Calculated properties

When NiAg2Al5 [R3m] is calculated with EAM (force field), the Voigt–Reuss–Hill shear modulus is 32.37 GPa, the modulus of elasticity (Hill average) is 87.62 GPa, the single-crystal elastic constant C11 is 157.8 GPa, the single-crystal elastic constant C12 is 83.28 GPa, the single-crystal elastic constant C13 is 72.02 GPa and the single-crystal elastic constant C33 is 132.4 GPa.
We ran EAM (force field) on FeCoPd4Ni5 [Cm] and found that its Voigt–Reuss–Hill shear modulus is 48.21 GPa, its modulus of elasticity (Hill average) is 131.0 GPa, its largest normal-mode wavenumber at the simulation cell's Brillouin-zone center is 254.8 cm⁻¹, its mixing energy relative to Co2Pd4Ni5 and Fe2Pd4Ni5 in the C2/m structure is -0.332 meV atom⁻¹, its Poisson's ratio νH in the Hill approximation is 0.359 and its longitudinal acoustic velocity (polycrystalline average) is 4.683 km/s.